First-principles data

Crystal & Functional & Remark & Result \\
\hline
amorphous In90Si10 oxide & r2SCAN+rVV10 & a learned potential made the glass & density 6.469 g/cm³; Young's modulus 102 GPa; mean coordination of the cations 5.45; mean bond length 2.120 Å; formation energy -1.91 eV/atom \\
amorphous B₀.₇₂N₀.₂₈:H (25 at.% H, density 2.542 g/cm³) & r2SCAN+rVV10 & a learned potential made the glass & Young's modulus 374 GPa; mean coordination 4.71; mean bond length 1.657 Å; formation energy -0.226 eV/atom; pressure 18 GPa \\
amorphous In-Ge-O (cation ratio In:Ge = 72:28) & r2SCAN+rVV10 & a learned potential made the glass & density 6.273 g/cm³; Young's modulus 98.5 GPa; mean coordination of the cations 5.36; mean bond length 2.072 Å; formation energy -1.78 eV/atom \\
amorphous HZO (Zr:Hf = 93:7) & r2SCAN with HSE06's shift & a learned potential made the glass & calculated Tauc gap 5.05 eV; refractive index at 633 nm 2.206 \\
amorphous Si52Ca22La14B12 oxynitride with 42% N & r2SCAN & a learned potential made the glass & static dielectric constant 10.7 \\
amorphous Bi53Nb38Ti9 oxide & r2SCAN with HSE06's shift & a learned potential made the glass & calculated Tauc gap 3.70 eV; refractive index at 633 nm 2.347 \\
amorphous antimony-tellurium-selenium (40 at.% Sb, 24 at.% Te and 36 at.% Se) & r2SCAN with HSE06's shift & a learned potential made the glass & refractive index at 1550 nm 3.918 \\
amorphous Si-Al-Ti-O (cation ratio Si:Al:Ti = 45:40:15) & r2SCAN+rVV10 & a learned potential made the glass & density 2.677 g/cm³; Young's modulus 81.8 GPa; mean coordination of the cations 4.25; mean bond length 1.735 Å; formation energy -3.07 eV/atom \\
amorphous Al38Hf36La26 oxide & r2SCAN+rVV10 & a learned potential made the glass & density 6.449 g/cm³; Young's modulus 117 GPa; mean coordination of the cations 5.84; mean bond length 2.152 Å; formation energy -3.57 eV/atom \\
amorphous indium-arsenic-antimony-selenium (14 at.% In, 25 at.% As, 10 at.% Sb and 51 at.% Se) & r2SCAN & a learned potential made the glass & static dielectric constant 18.7 \\
amorphous (Si₀.₁₅Te₀.₈₅)O₂ & r2SCAN+rVV10 & a learned potential made the glass & density 5.196 g/cm³; Young's modulus 44.5 GPa; mean coordination of the cations 4.07; mean bond length 1.920 Å; formation energy -1.36 eV/atom \\
amorphous Ga49Al29In22 oxide & r2SCAN+rVV10 & a learned potential made the glass & density 5.128 g/cm³; Young's modulus 129 GPa; mean coordination of the cations 4.83; mean bond length 1.938 Å; formation energy -2.30 eV/atom \\
amorphous Al53Zr47 oxide & r2SCAN+rVV10 & a learned potential made the glass & density 4.556 g/cm³; Young's modulus 160 GPa; mean coordination of the cations 5.65; mean bond length 1.994 Å; formation energy -3.45 eV/atom \\
amorphous Si₀.₄₆₈C₀.₅₃₂:H (38 at.% H, density 1.849 g/cm³) & r2SCAN+rVV10 & a learned potential made the glass & Young's modulus 88.2 GPa; mean bond length 1.894 Å; formation energy 0.00784 eV/atom; pressure -2.3 GPa \\
amorphous (In₀.₆₅Al₀.₃₅)₂O₃ & r2SCAN with HSE06's shift & a learned potential made the glass & refractive index at 633 nm 1.974 \\
amorphous Pb-Hf-La-W-O (cation ratio Pb:Hf:La:W = 50:26:14:10) & r2SCAN with HSE06's shift & a learned potential made the glass & calculated Tauc gap 3.09 eV; refractive index at 633 nm 2.247 \\
amorphous Hf88Nb12 oxide & r2SCAN+rVV10 & a learned potential made the glass & density 8.932 g/cm³; Young's modulus 142 GPa; mean coordination of the cations 6.44; mean bond length 2.098 Å; formation energy -3.61 eV/atom \\
amorphous Al-Hf-Sc-Si-O (cation ratio Al:Hf:Sc:Si = 41:22:21:16) & r2SCAN with HSE06's shift & a learned potential made the glass & calculated Tauc gap 5.88 eV; refractive index at 633 nm 1.824 \\
amorphous Si₂₆.₇Ca₇.₅Y₇.₅O₃₀.₉N₂₇.₄ & r2SCAN & a learned potential made the glass & static dielectric constant 11.1 \\
amorphous Hf-La-Y-Ba-O (cation ratio Hf:La:Y:Ba = 47:30:15:8) & r2SCAN & a learned potential made the glass & static dielectric constant 20.0 \\
amorphous tungsten-molybdenum-nitrogen (56 at.% W, 5 at.% Mo and 39 at.% N) & r2SCAN & a learned potential made the glass & density 14.69 g/cm³; formation energy -0.00529 eV/atom \\
amorphous Si₁₅.₉Ba₁₄.₇B₁₁.₃O₄₇N₁₁ & r2SCAN with HSE06's shift & a learned potential made the glass & calculated Tauc gap 5.02 eV; refractive index at 633 nm 1.714 \\
amorphous Al₂₈.₉Hf₁₂.₄O₃₉.₉N₁₈.₈ & r2SCAN with HSE06's shift & a learned potential made the glass & calculated Tauc gap 4.20 eV; refractive index at 633 nm 2.017 \\
amorphous germanium-antimony-tellurium-selenium (42 at.% Ge, 24 at.% Sb, 11 at.% Te and 23 at.% Se) & r2SCAN with HSE06's shift & a learned potential made the glass & refractive index at 1550 nm 4.442 \\
amorphous Ge43Te39Se18 & r2SCAN with HSE06's shift & a learned potential made the glass; this method failed a lab check: Tauc gap, between like materials & calculated Tauc gap 0.513 eV \\
amorphous Mg-doped In₂O₃ (22 cation % Mg) & r2SCAN+rVV10 & a learned potential made the glass & density 6.234 g/cm³; Young's modulus 108 GPa; mean coordination of the cations 5.35; mean bond length 2.128 Å; formation energy -1.97 eV/atom \\
amorphous Si₂₈.₄Ba₅.₂Al₃.₇O₅₂.₆N₁₀ & r2SCAN+rVV10 & a learned potential made the glass & density 2.986 g/cm³; Young's modulus 73.9 GPa; mean coordination of the cations 4.44; mean bond length 1.928 Å; formation energy -2.72 eV/atom \\
amorphous Al-Lu-Hf-Si-O (cation ratio Al:Lu:Hf:Si = 52:21:18:9) & r2SCAN+rVV10 & a learned potential made the glass & density 5.795 g/cm³; Young's modulus 130 GPa; mean coordination of the cations 5.17; mean bond length 1.974 Å; formation energy -3.41 eV/atom \\
amorphous As14Se86 & r2SCAN with HSE06's shift & a learned potential made the glass & refractive index at 1550 nm 2.676 \\
amorphous silicon-selenium-sulfur (36 at.% Si, 50 at.% Se and 14 at.% S) & r2SCAN with HSE06's shift & a learned potential made the glass & refractive index at 1550 nm 2.112 \\
amorphous Si₃₁.₉Sr₁₀.₁O₂₆.₁N₃₁.₉ & r2SCAN & a learned potential made the glass & static dielectric constant 8.98 \\
amorphous Zr51La26Ti12Si11 oxide & r2SCAN with HSE06's shift & a learned potential made the glass & calculated Tauc gap 4.66 eV; refractive index at 633 nm 2.081 \\